First-principles data

When a neutral Cd-on-Hg antisite in CdHgZn2Te4 (Amm2) (32-atom cell, from the pure elements) is calculated with hybrid DFT (HSE06) (remark: doubtful: it includes the strain energy of another functional's geometry), the defect formation energy is -0.6 eV. We ran DFT-LDA on the neutral point defect V$_\text{O}$ in Mn1 O1 (R-3m, No. 166) (under -3.6% of biaxial strain in the (0001) plane, 28-atom cell, O-rich) (remark: doubtful: it includes the strain energy of another functional's geometry) and found that its defect formation energy is 4.6 eV. We ran SevenNet-l3i5 (machine-learned potential) on a neutral H interstitial in CaPt2Zn (C2/m) (36-atom cell, from the pure elements) and found that its defect formation energy is 0.3 eV. When the neutral point defect V$_\text{Mn}$ in Fe1 Ga1 Mn2 (Fm-3m, No. 225) (32-atom cell, from the pure elements) is calculated with optB86b-vdW (remark: doubtful: it includes the strain energy of another functional's geometry), the defect formation energy is 0.9 eV. When the neutral point defect V$_\text{Hf}$ in Hf1 N6 Nb2 Ta3 (P3m1, No. 156) (48-atom cell, from the pure elements) is calculated with DFT (r2SCAN), the defect formation energy is 1.3 eV. We ran DFT (r2SCAN) on a neutral N vacancy (site 2 of 4) in InGaN2 (Cc) (32-atom cell, from the pure elements) and found that its defect formation energy is 3.1 eV. When the neutral point defect V$_\text{Cs}$ in Cs1 K1 Mg2 Sb2 (P4mm, No. 99) (24-atom cell, from the pure elements) is calculated with hybrid DFT (HSE06) (remark: doubtful: it includes the strain energy of another functional's geometry), the defect formation energy is 2.1 eV. We ran MACE-MPA-0 (machine-learned potential) on the neutral point defect V$_\text{Zr}$ (site 1 of 3) in N2 Zr5 (P-1, No. 2) (28-atom cell, N-rich) and found that its defect formation energy is 1.6 eV. When the neutral point defect V$_\text{O}$ in Ca1 In1 La2 O1 (P4/mmm, No. 123) (30-atom cell, from the pure elements) is calculated with SevenNet-l3i5 (machine-learned potential), the defect formation energy is 6.0 eV. We ran PBEsol+D3(BJ) on the neutral point defect V$_\text{Br}$ in Br1 Ca2 H3 (P-3m1, No. 164) (54-atom cell, from the pure elements) (remark: doubtful: it includes the strain energy of another functional's geometry) and found that its defect formation energy is 4.7 eV. When a neutral Te vacancy (site 3 of 3) in a sheet of Ta2Te3 (30-atom cell, Ta-rich) is calculated with hybrid DFT (HSE06) (remark: doubtful: it includes the strain energy of another functional's geometry), the defect formation energy is 2.3 eV. We ran DFT (r2SCAN) on the neutral point defect O$_\text{i}$ in Ba2 O6 Sc1 Ta1 (P4/mmm, No. 123) (40-atom cell, from the pure elements) and found that its defect formation energy is 0.9 eV. We ran PET-OMAD-S (machine-learned potential) on the neutral point defect V$_\text{La}$ in Au1 In2 La3 Mg3 (P31m, No. 157) (27-atom cell, from the pure elements) and found that its defect formation energy is 2.3 eV. We ran PBEsol+D3(BJ) on a neutral H interstitial in Ca3InN3 (P63/m) (28-atom cell, from the pure elements) (remark: doubtful: it includes the strain energy of another functional's geometry) and found that its defect formation energy is -0.5 eV. When the neutral point defect V$_\text{Ag}$ (next to 8 Ag, 2 Au and 1 Sn) in Ag7 Au3 Sn1 (P3m1, No. 156) (33-atom cell, from the pure elements) is calculated with DFT (r2SCAN), the defect formation energy is 0.6 eV. When the neutral point defect P$_\text{In}$ (site 4 of 4) in As2 In8 P5 Sb1 (Amm2, No. 38) (32-atom cell, from the pure elements) is calculated with SOGGA11 (remark: doubtful: it includes the strain energy of another functional's geometry), the defect formation energy is 1.9 eV. When the neutral point defect V$_\text{Zn}$ (site 2 of 3) in Ba2 Pd1 Pt3 Zn4 (P-4m2, No. 115) (30-atom cell, from the pure elements) is calculated with DFT (PBEsol), the defect formation energy is 1.4 eV. When a neutral Cu interstitial in AgIn5S4Se4 (P-42m) (28-atom cell, from the pure elements) is calculated with DFT (r2SCAN), the defect formation energy is 0.6 eV. We ran PBEsol+D3(BJ) on the neutral point defect S$_\text{Si}$ in Cs2 S3 Si1 (C2/m, No. 12) (36-atom cell, from the pure elements) (remark: doubtful: it includes the strain energy of another functional's geometry) and found that its defect formation energy is 3.2 eV. We ran DFT (PBEsol) on the neutral point defect Ga$_\text{i}$ in Al2 Ga3 In1 P6 (C222, No. 21) (24-atom cell, from the pure elements) and found that its defect formation energy is 3.3 eV. When the neutral point defect Pb$_\text{Se}$ (next to 3 Pb) in a sheet of Pb1 Se2 Sn1 (36-atom cell, from the pure elements) is calculated with hybrid DFT (HSE06) (remark: doubtful: it includes the strain energy of another functional's geometry), the defect formation energy is 1.9 eV. When a neutral Ca-on-Pd antisite in CaPd2O4 (I41/a) (28-atom cell, from the pure elements) is calculated with SOGGA, the defect formation energy is -2.8 eV. When the neutral point defect V$_\text{Pd}$ (next to 4 Cu and 8 Pd) in Bi1 Cu1 Pd6 (P4/mmm, No. 123) (32-atom cell, from the pure elements) is calculated with DFT (r2SCAN), the defect formation energy is 1.3 eV. When the neutral point defect Cu$_\text{Sb}$ (next to 1 Cu, 1 Fe and 2 Sb) in Cu1 Fe3 Sb12 (R-3, No. 148) (32-atom cell, from the pure elements) is calculated with DFT (PBEsol), the defect formation energy is 2.1 eV. We ran DFT-LDA on the neutral point defect Ga$_\text{In}$ in ordered In$_{0.25}$Ga$_{0.75}$Se (Pmm2, No. 25) (32-atom cell, from the pure elements) (remark: doubtful: it includes the strain energy of another functional's geometry) and found that its defect formation energy is 0.0 eV. When the neutral point defect V$_\text{O}$ in Ba4 Cu3 O6 Se1 (Im-3m, No. 229) (28-atom cell, from the pure elements) is calculated with hybrid DFT (HSE06) (remark: doubtful: it includes the strain energy of another functional's geometry), the defect formation energy is 2.1 eV. When the neutral point defect Nb$_\text{Ta}$ (next to 8 Ta) in Mo1 Nb1 Ta6 (Cmmm, No. 65) (32-atom cell, from the pure elements) is calculated with TM (remark: doubtful: it includes the strain energy of another functional's geometry), the defect formation energy is 0.0 eV. We ran DFT (r2SCAN) on the neutral point defect V$_\text{Y}$ (site 1 of 2) in In1 Pd12 Y3 (P4/mmm, No. 123) (32-atom cell, from the pure elements) and found that its defect formation energy is 5.3 eV. When a neutral Nb vacancy in Nb2AuC (R-3m) (28-atom cell, from the pure elements) is calculated with PET-OMAD-S (machine-learned potential), the defect formation energy is 3.9 eV. We ran BLYP on the neutral point defect V$_\text{Bi}$ (site 1 of 3) in Bi5 S7 (C2/m, No. 12) (36-atom cell, Bi-rich) (remark: doubtful: it includes the strain energy of another functional's geometry) and found that its defect formation energy is -1.1 eV. When the neutral point defect V$_\text{As}$ in As2 P1 S3 Y6 (P-1, No. 2) (36-atom cell, from the pure elements) is calculated with DFT (r2SCAN), the defect formation energy is 4.0 eV. When the neutral point defect V$_\text{K}$ (next to 6 I) in Au1 I4 K5 (I4/mmm, No. 139) (30-atom cell, from the pure elements) is calculated with SCAN+rVV10 (remark: doubtful: it includes the strain energy of another functional's geometry), the defect formation energy is 4.7 eV.